[TASK on r²SCAN+rVV10 geometries] 2H-WSe2 (P63/mmc) substitutionally doped with phosphorus to 6.7×10²⁰ cm⁻³ (2.08% of the selenium sites), periodically doped bulk layered solid, neutral dopants, cell held at the pristine r2SCAN+rVV10 size and shape, no spin-orbit interaction (remark: not checked against measurements): free holes per dopant = 1
[DFT-HSE06] wurtzite gallium nitride, Fe on the Ga site neighboring Cd on the Ga site, charge-state-specific ground-state geometry (remark: not checked against measurements): Ω_rel at q = 0 = 8.2 Å³, formation energy sensitivity to equibiaxial tensile strain in the (001) plane for the defect with charge 0, ∂E_form/∂ε = -129 meV/%, dE_f/dε for uniaxial stress ∥ [100] (ε > 0 in tension, q = 0, min. over orientations) = -64 meV/%, rate of change of the formation energy with uniaxial-stress tensile strain along [100], q = 0, highest value over orientations = -6 meV/%
[DFT-HSE06] interstitial O atom near the interface of Al2SiO5 with GaN(0001), 0.4 Å into the amorphous Al2SiO5 from interface 2, the N face, (000-1), of GaN against Al2SiO5, bonded to 1 H + 1 N at charge 0, bonded to 2 Al at charge -2 (remark: one site in one model; the defect moves or rebonds away from this site; this method missed its lab check): A_iso(14N) of the atom with the highest spin population, q = -1 = 32.2 MHz
[PBEsol ΔSCF on r²SCAN+rVV10 geometries] bare Ge(100) in the p(2×2) buckled-dimer reconstruction, Si atom (bonded to 3 Cl and Si) of intact adsorbed Si2Cl6, surface coverage 0.78 nm⁻² (remark: not checked against measurements; at best metastable, as a reacted form is lower): chemical shift ΔEb of the silicon 2p3/2 binding energy relative to silicon bonded to 3 chlorine atoms and to silicon in Si2Cl6 vapour = -2.50 eV
[TASK on r²SCAN geometries] P-4m2 phase of InAlP2 with beryllium substituted for 3.12% of its indium atoms (3.4×10²⁰ dopants per cm³), long-range-ordered alloy, regularly spaced neutral dopants, constrained to the pristine r2SCAN cell, no SO coupling (remark: not checked against measurements): rigid-band EV − EF of the undoped host at the same hole density = 0.155 eV, Fermi-level DOS of the undoped crystal in the rigid-band approximation (RBA) at the same hole density p = 4.1e+21 per eV per cm³
[LAK on r²SCAN geometries] amorphous 1:2:1 indium-gallium-zinc oxide, O atom (bonded to 1 Ga and 2 Zn; 3.24 Å from the defect) at an O vacancy (charge 0; the missing O was bonded to 1 In and 2 Ga; nearest metals Ga at 1.6 Å, Ga at 1.6 Å, In at 2.9 Å, Ga at 3.1 Å and Zn at 3.1 Å) (remark: such values missed their lab check; a learned potential made the glass): C_Q(¹⁷O) = 4.16 MHz
[r²SCAN ΔSCF on r²SCAN+rVV10 geometries] (0001) surface of AlN with three fluorine atoms for every four outermost aluminum atoms, W atom (bonded to 6 F, and to F of the surface) of intact adsorbed WF6, surface coverage 1.00 nm⁻² (remark: not checked against measurements; the slab has an unscreened polarization field; a bond of the surface opens; less sure, as electrons probably drifted into a level that the hole pulls down; less sure for a transition metal in a compound): W 4f7/2 XPS peak shift in binding energy, referenced to W with 6 bonded F neighbours in WF6 vapour = -0.96 eV, final-state relaxation contribution to the W 4f7/2 chemical shift from tungsten bonded to 6 fluorine atoms in the free WF6 molecule = -2.36 eV
[DFT-PBEsol] β-Si3N4(0001) with surface densities of 6.0 nm⁻² for NH2 and 6.0 nm⁻² for NH, band of the symmetric N-H stretch of weakly hydrogen-bonded NH2 bonded to Si (3 modes per cell) at the reacting site before the step N-H* + Si(nPr)(OMe)3 → N-Si(nPr)(OMe)2* + MeOH, supercell cross-section 1.5 nm² (remark: not checked against measurements): per-cell infrared absorption intensity for light polarized normal to the surface = 5.7 km/mol